DFT results

tetragonal Ag3Sn [I4/mmm] / r2SCAN / DOS within ~0.2 eV of E_F: 0.276 states/eV per atom / ⟨v_F⟩: 9.585 10⁵ m/s
rhombohedral GeSi6C [R3m], (11-20) slab, film thickness 5.5 Å / LDA (remark: doubtful) / DOS within ~0.2 eV of E_F: 0.288 states/eV per atom
tetragonal Hf5NbRh4 [P4/mmm], (1 1 0) slab, film thickness 4.7 Å / vdW-DF2 / DOS within ~0.2 eV of E_F: 0.893 states/eV per atom
orthorhombic VIr5 [Cmmm] / PBEsol / DOS within ~0.2 eV of E_F: 0.635 states/eV per atom
tetragonal SrPd4In6 [I-42m], (0 0 1) slab, film thickness 10.0 Å / r2SCAN+D3(BJ)-ATM / DOS within ~0.2 eV of E_F: 0.569 states/eV per atom
Sc4AsSe4 [I4/m], (110) surface, 18.0 Å film / HSE06 / DOS within ~0.2 eV of E_F: 0.273 states/eV per atom
orthorhombic CoGa2 [Fddd], (0 1 0) slab, film thickness 6.5 Å / optPBE-vdW / DOS within ~0.2 eV of E_F: 0.792 states/eV per atom
orthorhombic nickel disulphide [Pnnm] / PBEsol / DOS within ~0.2 eV of E_F: 0.746 states/eV per atom
Ta2NbMo2S10 [Cm], sheet, 2 layers / BEEF-vdW / DOS within ~0.2 eV of E_F: 0.428 states/eV per atom
tetragonal MgCdSSe [P4/mmm] / PBEsol / DOS within ~0.2 eV of E_F: 0.091 states/eV per atom / Hill-averaged shear modulus G_H: 39.77 GPa / isotropic Young's modulus in the Voigt–Reuss–Hill (VRH) scheme: 101.3 GPa / C11: 128.4 GPa / C12: 54.32 GPa / C13: 44.44 GPa
tetragonal NbGa [I41/amd], (0 0 1) slab, film thickness 19.7 Å / BLYP / DOS within ~0.2 eV of E_F: 0.585 states/eV per atom
tetragonal Ti5IrGa2 [I4/mmm], (1 0 0) slab, film thickness 11.3 Å / r2SCAN+D3(BJ) / DOS within ~0.2 eV of E_F: 0.981 states/eV per atom
tetragonal Sr2Sc2Bi2S [I4/mmm], (1 0 0) slab, film thickness 7.3 Å / PBEsol / DOS within ~0.2 eV of E_F: 0.861 states/eV per atom
orthorhombic Ti2Ru [Cmcm], (1 1 0) slab, film thickness 8.9 Å / HISS / DOS within ~0.2 eV of E_F: 0.610 states/eV per atom
IrZn8, (100) slab, around 8 Å thick, {110} surface in the parent cubic setting, substitutional Hg on the outermost Zn sites / HSE06 / DOS within ~0.2 eV of E_F: 0.249 states/eV per atom
rhombohedral NiCu2Sn4 [R-3m], (10-11) slab, film thickness 10.8 Å / r2SCAN+rVV10 / DOS within ~0.2 eV of E_F: 0.386 states/eV per atom
tetragonal Rh2WO6 [P42/mnm], (0 0 1) slab, film thickness 4.5 Å / PBEsol / DOS within ~0.2 eV of E_F: 0.965 states/eV per atom
tetragonal CaPt3Si [I4mm] / r2SCAN+SOC / DOS within ~0.2 eV of E_F: 0.237 states/eV per atom
orthorhombic WVO4 [Pbcn], (0 1 0) slab, film thickness 16.6 Å / r2SCAN (remark: not the ground state; doubtful: the cells may be in different spin or electronic states, so their differences needn't come from the stated change) / DOS within ~0.2 eV of E_F: 0.254 states/eV per atom / near-E_F spin polarization: 49.07 %
tetragonal Ir8Rh [I4/mmm], (1 0 0) slab, film thickness 16.2 Å / PBEsol / DOS within ~0.2 eV of E_F: 1.179 states/eV per atom
tetragonal Rh2InSn [I4/mmm], (1 0 0) slab, film thickness 8.7 Å / HSE06 / DOS within ~0.2 eV of E_F: 0.372 states/eV per atom
cubic CaTcF6 [Fm-3m], (1 1 0) slab, film thickness 8.8 Å / mBEEF / DOS within ~0.2 eV of E_F: 1.515 states/eV per atom
tetragonal CaPtSiGe2 [I4mm], (1 0 0) slab, film thickness 4.4 Å / PBEsol / DOS within ~0.2 eV of E_F: 0.716 states/eV per atom
Mg2ScSn3, (100) slab, ~9 Å slab cut parallel to the {110} planes of the tetragonal parent structure / HSE06 / DOS within ~0.2 eV of E_F: 0.455 states/eV per atom
HfPt3Pd4 [Immm], (010) surface, 6.0 Å film / r2SCAN / DOS within ~0.2 eV of E_F: 0.894 states/eV per atom
Pd2ZnIn2, (100) slab, thickness t ≈ 10 Å (ordered-cell indices), Sn substitution at the outermost In sites / HISS+SOC / DOS within ~0.2 eV of E_F: 0.247 states/eV per atom
Sc2FeCo3 [P63/mmc], (10-10) surface, 4.2 Å film / r2SCAN / DOS within ~0.2 eV of E_F: 0.812 states/eV per atom / near-E_F spin polarization: -48.43 % / maximum local spin moment: 2.827 μ_B
Sc2CuGa3 [P3m1] / r2SCAN+D3(BJ)-ATM / DOS within ~0.2 eV of E_F: 0.197 states/eV per atom
orthorhombic Co3NiSiGe [Pmn21], (1 0 0) slab, film thickness 5.5 Å / r2SCAN / DOS within ~0.2 eV of E_F: 0.514 states/eV per atom / near-E_F spin polarization: -14.67 % / maximum local spin moment: 1.805 μ_B
orthorhombic Ti3Rh [Cmcm], (0 0 1) slab, film thickness 4.4 Å / PBEsol / DOS within ~0.2 eV of E_F: 1.526 states/eV per atom
trigonal Rh2Co3Ni [P3m1], (11-20) slab, film thickness 3.9 Å / HSE06 / DOS within ~0.2 eV of E_F: 0.248 states/eV per atom / near-E_F spin polarization: 3.16 % / maximum local spin moment: 2.303 μ_B
rhombohedral Rh2AgSn4 [R-3m], (10-11) slab, film thickness 10.9 Å / r2SCAN+D3(BJ) / DOS within ~0.2 eV of E_F: 0.619 states/eV per atom